crystal & symmetry & functional & avg. distance from Eu to its 19 NNs [angstrom] \\
\hline
orthorhombic BaEuCu$_2$Ga$_4$ & Amm2 & PBEsol & 3.551 \\